First-principles data

When La3InAl (space group Cmcm) is calculated with DFT-r2SCAN, the electrons per atom (filled shells, In 5p) is 1.9, the band centre from the Fermi level (filled shells, In 5p) is -1.51 eV, the electrons per atom (filled shells, Al 3p) is 1.9 and the band centre from the Fermi level (filled shells, Al 3p) is -1.42 eV.
When C5H3CdN5O2 (space group P2_1/c) is calculated with r²SCAN+rVV10, the bulk modulus is 17 GPa.
When Rb2CdZn2S4 (space group C2/m) is calculated with r²SCAN+rVV10, the mean Bader basin volume (Rb) is 26.7 Å³, the mean Bader basin volume (Cd) is 17.4 Å³, the mean Bader basin volume (Zn) is 12.8 Å³ and the mean Bader basin volume (S) is 29.6 Å³.
When PdPtGe2 (space group Pmn2_1) is calculated with DFT-r2SCAN, the electrons per atom (filled shells, Ge 4p) is 2.6 and the band centre from the Fermi level (filled shells, Ge 4p) is -4.33 eV.
When Cs2RhAgH6 (space group P-3m1) is calculated with DFT-r2SCAN, the electron density of states mass is 4.6 m_e, the effective density of conduction states at 300 K is 2.5e+20 per cm³, the distance to the next conduction band is 0.00 eV, the hole mass is 2.4 m_e, the hole density of states mass is 5.0 m_e and the effective density of valence states at 300 K is 2.8e+20 per cm³.
When Li2Cr2Si4O11 (space group P-1) is calculated with r²SCAN+U, the energy above hull is 51 meV/atom and the density is 3.16 g/cm³.
We ran DFT-r2SCAN on Zr2Fe15Al2 (space group R-3m) and found that its nearest neighbours (Fe–Fe) is 2.41 Å, its nearest neighbours (Fe–Al) is 2.55 Å and its nearest neighbours (Zr–Fe) is 2.93 Å.
When FeNi15Sb4 (space group P4/mmm) is calculated with DFT-r2SCAN, the nearest neighbours (Fe–Ni) is 2.47 Å, the nearest neighbours (Ni–Ni) is 2.47 Å and the nearest neighbours (Ni–Sb) is 2.59 Å.
When C4H12BKO12Sr (space group P1) is calculated with r²SCAN+rVV10, the field gradient Vzz (K) is 1.84 ×10²¹ V/m², the field gradient's asymmetry (K) is 0.99, the quadrupole coupling size (K) is 2.68 MHz, the highest NQR line (K) is 1.54 MHz, the field gradient Vzz (Sr) is 4.41 ×10²¹ V/m² and the field gradient's asymmetry (Sr) is 0.29.
When TiTaW2 (space group F-43m) is calculated with DFT-r2SCAN, the states at the Fermi level per eV per atom of its element (Ti 3d) is 1.39, the states at the Fermi level per eV per atom of its element (Ta 5d) is 1.07 and the states at the Fermi level per eV per atom of its element (W 5d) is 0.62.
We ran DFT-r2SCAN on SrZnAl3 (space group Cmcm) and found that its volume is 21.1 Å³ per atom.
We ran DFT-r2SCAN on Sc3SnN2 (space group P6_3/mmc) and found that its volume is 15.0 Å³ per atom.
When Zr3PdN (space group Cmcm) is calculated with DFT-r2SCAN, the electrons per atom (filled shells, Zr 4d) is 2.8, the band centre from the Fermi level (filled shells, Zr 4d) is -2.20 eV, the electrons per atom (filled shells, Pd 4d) is 9.1, the band centre from the Fermi level (filled shells, Pd 4d) is -3.82 eV, the electrons per atom (filled shells, N 2p) is 4.1 and the band centre from the Fermi level (filled shells, N 2p) is -4.83 eV.
We ran DFT-r2SCAN on Zn2Si2AsP3 (space group C2) and found that its elastic constant (C11) is 165 GPa, its elastic constant (C12) is 63.5 GPa, its elastic constant (C13) is 41.1 GPa, its elastic constant (C22) is 142 GPa, its elastic constant (C23) is 60.9 GPa and its elastic constant (C33) is 165 GPa.
When CrO(PO4) (space group Cc) is calculated with r²SCAN+U, the nearest neighbours (P–O) is 1.52 Å and the nearest neighbours (Cr–O) is 1.53 Å.
We ran r²SCAN+rVV10 on C9H14Cl3HgN (space group Ama2) and found that its distance to the next valence band is 0.12 eV.